Computed values

According to TASK on r2SCAN geometries, heavily Al-doped α-Ga2O3 (R-3c), [Al] = 6.5×10²⁰ cm⁻³ (1.56% of Ga sites) (periodic array of neutral dopants, at the undoped r2SCAN lattice, no spin-orbit coupling) (remark: not checked against measurements) has an rms electron–defect scattering matrix element of the dopant multiplied by supercell volume Ω, for q = 0.59 Å⁻¹ at 1.04 eV from the conduction band edge of 36 eV Å³.